DFT results

Ge₂RhZr₆ in P-62m, #189; DFT-r2SCAN; absorption cross section per unit volume of a small sphere in water from 400 to 700 nm 15 μm²/μm³; absorption cross section per unit volume of a small sphere in water from 700 to 1350 nm 4.9 μm²/μm³
AlBCaNi₃ in P6/mmm, #191; DFT-r2SCAN; PDOS(E_F) of calcium 3d orbitals per eV per atom of Ca 0.10; PDOS(E_F) of nickel 3d orbitals per eV per atom of Ni 0.52; PDOS(E_F) of aluminum 3p orbitals per eV per atom of Al 0.27; PDOS(E_F) of boron 2p orbitals per eV per atom of B 0.31
AgF₃Ni in Pnma, #62; r2SCAN+U; ΔH_f -1.9 eV per atom
AsCrTi in P-62m, #189; DFT-r2SCAN; interband contribution to ε_2 at 3 eV 14; interband contribution to ε_2 at 5 eV 10
FeRu₂Ta in Fm-3m, #225; DFT-r2SCAN; net magnetization 1.2 Bohr magnetons per atom
AgBr₆HgK in P1, #1; r2SCAN+rVV10 shifted to the HSE06 gap; refractive index n (λ → ∞) 2.20; optical permittivity ε_opt 4.84; refractive index at 589 nm 2.47; long-wavelength Δn 0.814; birefringence at 589 nm 1.293; direct optical absorption onset E_onset at 1 μm⁻¹ 2.65 eV
C14H8Mn2N2O10 in P21/c; r2SCAN+rVV10; pressure derivative of the band gap -148 meV/GPa; calculated hydrostatic deformation potential of the gap (dE_g/dlnV) 2.70 eV; calculated logarithmic volume derivative of the minimum direct bandgap 2.72 eV; relative change in magnetic moment per unit volumetric strain, (dM/M)/(dV/V) -0.01; inverse volume compressibility 18.2 GPa
F₆NaNiRu in C2/m, #12; DFT-HSE06; calculated direct band gap 2.53 eV
NH₄NaNi₃(P₂O₇)₂·2H₂O in C2/c, #15; r2SCAN+U shifted to the HSE06 gap; direct optical absorption onset E_onset at 1 μm⁻¹ 5.99 eV; calculated E_onset − E_g 0.19 eV; direct optical absorption onset E_onset at 10 μm⁻¹ 7.36 eV; α_dir(589 nm) 0.00 per μm; maximum theoretical PV efficiency for a 0.5-micrometer-thick absorber (direct absorption only) 0.0 %
InScSe₃Zn in Cmcm, #63; r2SCAN+rVV10; average Bader charge of Zn 0.70 e; average Bader charge of Sc 1.79 e; average Bader charge of In 0.70 e; average Bader charge of Se -1.07 e
Hf2TiZn5 in I4/mmm; DFT-r2SCAN; shear modulus of elasticity 49.2 GPa; Young's modulus 129 GPa; negative ratio of transverse to axial strain 0.32; calculated density 9.50 g/cm^3; inverse volume compressibility 117 GPa; Ranganathan–Ostoja-Starzewski anisotropy index 3.4
F₃H₂O₂PbV in P-1, #2; r2SCAN+U+rVV10; ΔH_f -2.2 eV per atom